Computed values

r²SCAN gives Bi2Ti4O11 (C2/m) an E(VB) − E(VB−1) of 0.13 eV.

r2SCAN+rVV10 gives monoclinic C$_{10}$H$_{8}$F$_{6}$N$_{8}$O (Cc) an E(VB) − E(VB−1) of 0.00 eV.

r²SCAN predicts that trigonal Sr$_{3}$HfGe$_{2}$O$_{9}$ (P$\bar{3}$m1) has an E(VB) − E(VB−1) of 0.00 eV.

r²SCAN gives rhombohedral NaMg$_{4}$P$_{3}$ (R$\bar{3}$m) an E(VB) − E(VB−1) of 0.00 eV.

r²SCAN gives orthorhombic BaLaCuS$_{3}$ (Pnma) an E(VB) − E(VB−1) of 0.00 eV.

r2SCAN+rVV10 predicts that triclinic ZnInGaTe$_{3}$S (P1) has an E(VB) − E(VB−1) of 0.02 eV.

r2SCAN+rVV10 predicts that C7H5ClN2O2 (P-1) has an E(VB) − E(VB−1) of 0.43 eV.

r²SCAN predicts that CeO8PbV2 (No. 119) has an E(VB) − E(VB−1) of 1.23 eV.

r²SCAN gives Sr2MgMoO6 (C2/m) an E(VB) − E(VB−1) of 0.03 eV.

r2SCAN+rVV10 predicts that Rb3ScSb2 (Ibam) has an E(VB) − E(VB−1) of 0.49 eV.

r2SCAN+rVV10 predicts that rhombohedral CsAgIn$_{2}$Cl$_{8}$ (R$\bar{3}$) has an E(VB) − E(VB−1) of 0.00 eV.

r2SCAN+rVV10 predicts that Cu3TaTe4 (P-43m) has an E(VB) − E(VB−1) of 0.00 eV.

r2SCAN+rVV10 predicts that monoclinic KCrO$_{3}$(IO$_{3}$) (P2$_{1}$/c) has an E(VB) − E(VB−1) of 0.00 eV.

r2SCAN+rVV10 gives Rb4Ac3BiS8 (R-3m) an E(VB) − E(VB−1) of 0.14 eV.

r²SCAN gives tetragonal bismuth oxide (P$\bar{4}$2$_{1}$c) an E(VB) − E(VB−1) of 0.00 eV.

r2SCAN+rVV10 predicts that monoclinic K$_{3}$Ca$_{2}$PaSe$_{6}$ (C2/m) has an E(VB) − E(VB−1) of 0.00 eV.

r²SCAN gives orthorhombic barium orthogermanate (Pna2$_{1}$) an E(VB) − E(VB−1) of 0.00 eV.

r²SCAN predicts that triclinic BaRe$_{2}$O$_{8}$·H$_{2}$O (P$\bar{1}$) has an E(VB) − E(VB−1) of 0.00 eV.

r²SCAN predicts that Ba3HfTi2O9 (P-3m1) has an E(VB) − E(VB−1) of 0.00 eV.

r²SCAN gives TlTa(PO4)2 (C2/m) an E(VB) − E(VB−1) of 0.16 eV.

r²SCAN predicts that tetragonal magnesium sulfate (I4$_{1}$/amd) has an E(VB) − E(VB−1) of 0.10 eV.

r²SCAN gives monoclinic yttrium oxytungstate an E(VB) − E(VB−1) of 0.00 eV.

r2SCAN+U predicts that cubic thallium cobaltinitrite (Fm$\bar{3}$) has an E(VB) − E(VB−1) of 0.90 eV.

r²SCAN predicts that orthorhombic SrB$_{4}$Se$_{7}$ (Pmn2$_{1}$) has an E(VB) − E(VB−1) of 0.00 eV.